Compound; Symmetry; System; measured; Method; Surface energy [J/m2]
calcium diazenide (100); I4/mmm; 7.2 Å thick film; -; PBE; 0.52
silicon carbide (11-20); P3m1; 6.2 Å thick film; SiC (hexagonal, P63mc): mean surface energy 3 J/m²; PET-OMat-S (machine-learned potential); 2.62
Hf2ZrTiN4; C2/m; (010) surface, 6.3 Å film; -; PET-OMat-S (machine-learned potential); 2.37
Ti2SiGe (100); Pmn2_1; 9.2 Å thick film; -; r2SCAN; 1.74